{"compound": "Zr2CuC", "space_group": "Cmcm", "method": "r²SCAN", "electrons per atom (filled shells, Zr 4d)": 3.0, "band centre from the Fermi level (filled shells, Zr 4d) [eV]": -2.49, "electrons per atom (filled shells, Cu 3d)": 9.7, "band centre from the Fermi level (filled shells, Cu 3d) [eV]": -3.18, "electrons per atom (filled shells, C 2p)": 3.3, "band centre from the Fermi level (filled shells, C 2p) [eV]": -3.15}
{"compound": "C14H15NO2", "space_group": "P21", "method": "r2SCAN+rVV10", "electrons per atom (filled shells, C 2p)": 2.8, "band centre from the valence band top (filled shells, C 2p) [eV]": -5.33, "electrons per atom (filled shells, H 1s)": 0.7, "band centre from the valence band top (filled shells, H 1s) [eV]": -5.94, "electrons per atom (filled shells, O 2p)": 4.5, "band centre from the valence band top (filled shells, O 2p) [eV]": -4.36}
{"compound": "RbInTiF6", "space_group": "Cm", "method": "r2SCAN+U", "electrons per atom (filled shells, Rb 4p)": 6.0, "band centre from the valence band top (filled shells, Rb 4p) [eV]": -9.04, "electrons per atom (filled shells, In 5s)": 1.8, "band centre from the valence band top (filled shells, In 5s) [eV]": -0.73, "electrons per atom (filled shells, In 5p)": 0.4, "band centre from the valence band top (filled shells, In 5p) [eV]": -3.91}
{"compound": "La4MnSn8", "space_group": "Pmm2", "method": "r²SCAN", "electrons per atom (filled shells, La 5d)": 2.2, "band centre from the Fermi level (filled shells, La 5d) [eV]": -1.94, "electrons per atom (filled shells, La 4f)": 0.1, "band centre from the Fermi level (filled shells, La 4f) [eV]": -1.31, "electrons per atom (filled shells, Mn 3d)": 5.6, "band centre from the Fermi level (filled shells, Mn 3d) [eV]": -3.26}
{"compound": "Cs2NaSbBr6", "space_group": "Fm-3m", "method": "r2SCAN+rVV10", "electrons per atom (filled shells, Cs 5p)": 6.0, "band centre from the valence band top (filled shells, Cs 5p) [eV]": -7.34, "electrons per atom (filled shells, Sb 5s)": 2.0, "band centre from the valence band top (filled shells, Sb 5s) [eV]": -7.38, "electrons per atom (filled shells, Sb 5p)": 2.1, "electrons per atom (filled shells, Br 4p)": 5.6}
{"compound": "YbAu3Ga7", "space_group": "R-3c", "method": "r²SCAN", "electrons per atom (filled shells, Yb 5d)": 2.0, "band centre from the Fermi level (filled shells, Yb 5d) [eV]": -3.81, "electrons per atom (filled shells, Yb 4f)": 13.7, "band centre from the Fermi level (filled shells, Yb 4f) [eV]": -0.29, "electrons per atom (filled shells, Au 5d)": 9.4, "band centre from the Fermi level (filled shells, Au 5d) [eV]": -5.65}
{"compound": "YScBiTe", "space_group": "R3m", "method": "r2SCAN+rVV10", "electrons per atom (filled shells, Bi 6p)": 3.9, "band centre from the Fermi level (filled shells, Bi 6p) [eV]": -2.71, "electrons per atom (filled shells, Te 5s)": 1.7, "band centre from the Fermi level (filled shells, Te 5s) [eV]": -12.27, "electrons per atom (filled shells, Te 5p)": 4.6, "band centre from the Fermi level (filled shells, Te 5p) [eV]": -3.94}
{"compound": "ScPtIn", "space_group": "P-62m", "method": "r²SCAN", "electrons per atom (filled shells, In 5p)": 2.4, "band centre from the Fermi level (filled shells, In 5p) [eV]": -2.92}